Calculated properties

Formula & Space group & System & Functional & Remark & Computed band gap [eV] & experiment \\
\hline
WRh2Cu & I4/mmm & - & HISS & - & 0.00 & - \\
antiperovskite Mn3CuN & Pm-3m & - & HSE06 & not the ground state & 0.00 & - \\
Sn4S5Te3 & P3m1 & - & HSE06+D3(BJ) & - & 0.00 & - \\
orthorhombic CaAl2Te4 & Cccm & - & DSH & - & 2.37 & - \\
rhombohedral Ir4As4TeSe3 & R3 & - & r²SCAN & - & 1.36 & - \\
orthorhombic BaZn2SiGe & Imm2 & - & vdW-DF-C09 & - & 0.00 & - \\
tetragonal BaSrAg2Te2F2 & P4mm & - & r2SCANh & - & 2.46 & - \\
monoclinic SiO2 & C2 & - & HSE06 & - & 7.53 & SiO2 (amorphous, fused silica): band gap 9.0 eV (298 K) \\
tetragonal CuAgHgI4 & I-4 & - & HSE06 & - & 2.11 & - \\
ZrHfRu2 & Fm-3m & - & HISS & - & 0.00 & - \\
rhombohedral Mg2CdZnO4 & R-3m & at p = 15 GPa & r2SCANh & - & 3.65 & - \\
rhombohedral Mg2Pb3S5 & R-3m & uniaxial strain ε = +2% along [1-100] & rev-vdW-DF2 & - & 0.37 & - \\
hexagonal CaO & P63mc & - & r2SCAN+rVV10+SOC & - & 3.65 & CaO (rocksalt, Fm-3m): band gap 6.9 eV \\
monoclinic Sn3Se2I2 & C2/m & - & HSE06 & - & 1.05 & - \\
tetragonal TaTi3 & I4/mmm & cell parameters taken from TaAl3 & HSE06 & - & 0.00 & unstrained TaTi3 (phase not stated): band gap 0 eV (a metal, no gap) \\
orthorhombic TiTaW4 & Cmmm & - & LDA & - & 0.00 & - \\
Pb4ZnS4Te & Imm2 & - & LDA & - & 0.00 & - \\
MgTiAuZn & F-43m & - & LDA & - & 0.00 & - \\
rhombohedral VMoF6 & R-3 & uniaxial strain ε = +1.5% along [11-20] & HSE06 & - & 2.48 & - \\
HfPtS4 & P-3m1 & - & HSE06+D3(BJ) & - & 1.38 & - \\
monoclinic In4As2NP & Cm & +3% [001] uniaxial strain, lateral dimensions fixed & r²SCAN & - & 0.00 & - \\
orthorhombic PNO2F6 & Cmmm & at p = 1.5 GPa & TASK & - & 3.94 & - \\
trigonal Sc3RuRh2 & P-3m1 & - & LDA & - & 0.00 & - \\
trigonal SrBeSbH & P3m1 & - & GW (G₀W₀@r2SCAN) & - & 2.24 & - \\
Cd3Zn3S4Se2 & P3m1 & - & TASK & - & 2.69 & - \\
monoclinic IrN2 & P21/c & +2.4% [010] uniaxial strain, lateral dimensions fixed & rev-vdW-DF2 & - & 0.51 & - \\
hexagonal VTaCO & P-6m2 & - & HSE06 & - & 0.00 & - \\
trigonal ScZr2N3 & P-3m1 & - & HSE06 & - & 0.00 & - \\
scheelite-type HfSiO4 & I41/a & +2.4% (110) biaxial strain & r²SCAN & - & 5.29 & unstrained HfSiO4 (amorphous): band gap 6.0 eV \\
orthorhombic LaYO3 & Pnma & +1.2% biaxial strain in the (001) plane & evGW0@PBEsol & - & 7.90 & - \\
CsRbK2ZnAs2 & R3m & - & BLYP & - & 0.66 & - \\
8H-SiC & - & - & r2SCAN0 & - & 3.61 & band gap 2.86 eV (8H, indirect, exciton gap) \\